GGA-PBEsol gives hexagonal VRbBr3 in No. 194 a net moment of 0.60 μB/atom.